Computed values

formula, symmetry, case, functional, remark, surface formation energy [J/m^2]
RuNiGe2, P21, "(100) surface, 4.8 Å film", r2SCAN, doubtful: it includes the strain energy of another functional's geometry, 1.47
Fe3Ge(111) surface, Pm-3m, 8.3-Å-thick slab, PET-OMat-S (machine-learned potential), -, 1.60
Hf2V2CN3(010) surface, C2/m, 4.6-Å-thick slab, PET-MAD-S 1.6 (machine-learned potential), -, 3.02
HgZnS2(10-10) surface, P6_3mc, 10.2-Å-thick slab, r2SCAN+SOC, doubtful: it includes the strain energy of another functional's geometry, 0.36
CdHg4Se5(100) surface, I-4m2, 6.6-Å-thick slab, AM05, doubtful: it includes the strain energy of another functional's geometry, 0.24
MnP-type platinum silicide(001) surface, -, 11.9-Å-thick slab, vdW-DF-cx, doubtful: it includes the strain energy of another functional's geometry, 1.96
L12 PtNi3(111) surface, -, 8.4-Å-thick slab, PW91, doubtful: it includes the strain energy of another functional's geometry, 2.07
CsCl-type YCu(110) surface, -, 7.3-Å-thick slab, PBEsol, -, 1.23
tungsten digermanide(001) surface, I4/mmm, 16.4-Å-thick slab, PET-MAD-S 1.6 (machine-learned potential), -, 1.33
CsCl-type ScRu(110) surface, -, 9.1-Å-thick slab, LDA, doubtful: it includes the strain energy of another functional's geometry, 2.20
SnGeO4, P21/c, "(001) surface, 10.3 Å film", MACE-MPA-0+D3(BJ) (machine-learned potential), -, 1.60
zincblende cadmium selenide(110) surface, F-43m, 8.8-Å-thick slab, PBE, -, 0.27